phonons alone in r2SCAN, at 300 K predicts that Sc2IrH2 [I4/mmm] has an electron mean free path at 300 K of 16.7 nm.